Calculated properties

r2SCAN+U gives GaVO$_3$ [#148] a calculated band-gap energy of 1.3 eV.